Computed values

## UOCl3 (P42/mnm)
r2SCAN+rVV10 results
largest atomic moment: 0.91 μB
magnetisation: 0.00 T
lead of parallel spins over the best other order: -8 meV per magnetic atom